{"compound": "tetragonal intermetallic ScPt2Cu", "space_group": "I4/mmm", "method": "DFT-r2SCAN", "resistivity ρ at 300 K [uOhm cm]": 8.4}